Formula & Symmetry & System & Functional & Remark & Result \\
\hline
orthorhombic B$_3$W$_2$ & Imm2, No. 44 & - & revTPSS & - & density of states within about 0.4 eV of the Fermi level 0.268 states/eV per atom \\
tetragonal praseodymium oxytelluride & I4/mmm, No. 139 & - & HSEsol & - & net moment 0.80 μB per atom \\
cubic AsMgPt & F$\bar{4}$3m, No. 216 & (110) face, d$_{slab}$ = 6.4 Å & vdW-DF3-opt2 & doubtful: it includes the strain energy of another functional's geometry & surface energy 1.06 J/m² \\
orthorhombic GeTaV & Pnma, No. 62 & (010) face, d$_{slab}$ = 5.1 Å & PBEsol & - & surface energy 2.86 J/m² \\
rhombohedral CoCuS$_2$ & R$\bar{3}$m, No. 166 & - & PBEsol & - & shear modulus (Hill average) 36.51 GPa; Young's modulus (Hill average) 99.24 GPa; elastic constant C11 167.6 GPa; elastic constant C12 58.89 GPa; elastic constant C13 81.87 GPa \\
orthorhombic Ga$_2$Ge$_3$Si$_{31}$ & Fmm2, No. 42 & pair in the middle configuration & PBEsol & doubtful & interaction energy of the pair (negative for attraction) 0.045 eV \\
BaCu2O2 & I41/amd & Ni substituting for Cu, 1 in 12 & r2SCAN+rVV10 & - & calculated widest gap near the Fermi level 0.993 eV; calculated gap between filled and empty levels 0.993 eV \\
tetragonal FeRh$_2$Ti$_3$ & P4/mmm, No. 123 & - & HSE06 & doubtful: it includes the strain energy of another functional's geometry & energy of formation -0.60 eV per atom \\
orthorhombic AsIn$_4$Sb$_3$ & Pmm2, No. 25 & - & HSE06 & doubtful & calculated gap between filled and empty levels 0.128 eV \\
FePt3Ni2 & Cmmm & - & r2SCAN+rVV10 & - & density of states within about 0.4 eV of the Fermi level 0.814 states/eV per atom; spin polarisation near the Fermi level -58.00 %; largest spin moment on one atom 3.428 μB \\
trigonal C$_3$NbTi$_2$ & P$\bar{3}$m1, No. 164 & (11$\bar{2}$0) face, d$_{slab}$ = 9.2 Å & r2SCAN & - & mean distance to the nearest neighbour 2.099 Å; distance between the film's outermost nuclei 7.752 Å; shortest distance between two atoms 2.019 Å \\
tetragonal Se$_2$TeZn$_3$ & I$\bar{4}$m2, No. 119 & - & MACE-MPA-0 (machine-learned potential) & - & elastic constant C44 31.46 GPa; Poisson's ratio (Hill average) 0.308; longitudinal speed of sound in a polycrystal 3.951 km/s; transverse speed of sound in a polycrystal 2.082 km/s; elastic Debye temperature 234.7 K \\
hexagonal gallium(III) sulfide & P6$_1$, No. 169 & substitutional Sb on the S site (site 1 of 3), 1 out of 18 & WC & doubtful: it includes the strain energy of another functional's geometry & substitution energy 2.06 eV \\
PtS2 & P63mc & - & HSE06+D3(BJ) & - & onset of strong absorption (10 per μm) 2.239 eV; reflectance at 589 nm 40.60 %; refractive index at 589 nm 4.493; extinction coefficient at 589 nm 0.292; refractive index at 193 nm 2.083; extinction coefficient at 193 nm 0.831 \\
monoclinic HfSe$_2$TaTe$_2$ & P2/m, No. 10 & nanosheet, 2 monolayers & HSE06+D3(BJ) & - & calculated band gap 0.00 eV \\
Fe4Co2Pt5Ni5 & Amm2 & Ga substituting for Pt (next to 2 Co, 4 Fe, 2 Ni and 4 Pt), 1 in 10 & r2SCAN & - & substitution energy -0.33 eV \\
hexagonal Al$_5$PdY$_3$ & P$\bar{6}$2m, No. 189 & - & SOGGA & - & density of states within about 0.2 eV of the Fermi level 0.320 states/eV per atom \\
monoclinic GeS$_3$Sn & P2$_1$/c, No. 14 & nanosheet, 1 layer thick & r2SCAN+rVV10 & - & electron affinity 3.63 eV \\
trigonal CoRu$_2$ & P$\bar{3}$m1, No. 164 & (0001) face, d$_{slab}$ = 12.6 Å & MS-B86bl & - & density of states within about 0.2 eV of the Fermi level 1.470 states/eV per atom; spin polarisation near the Fermi level 2.67 %; largest spin moment on one atom 1.670 μB \\
tetragonal GeTeU & I4/mmm, No. 139 & neutral U vacancy, 30 atoms per supercell & BEEF-vdW & - & density of states within about 0.4 eV of the Fermi level 1.643 states/eV per atom; spin polarisation near the Fermi level 66.34 %; net spin moment of the cell 15.86 μB; largest spin moment on one atom 1.916 μB \\
trigonal HfN$_6$NbTi$_4$ & P3m1, No. 156 & substitutional Mn on the Ti site (site 1 of 4), 1 out of 16 & PBEsol & - & substitution energy 3.66 eV \\
orthorhombic AlCr$_5$ & Cmmm, No. 65 & - & PBEsol & doubtful & bulk modulus 177 GPa \\
tetragonal MoW$_8$ & I4/mmm, No. 139 & (110) face, d$_{slab}$ = 20.0 Å & rev-vdW-DF2 & doubtful: it includes the strain energy of another functional's geometry & surface energy 3.65 J/m² \\
orthorhombic IrPtSi$_4$ & Fddd, No. 70 & substitutional Ga on the Si site, 1 out of 16 & r2SCAN+SOC & doubtful: it includes the strain energy of another functional's geometry & substitution energy -0.01 eV \\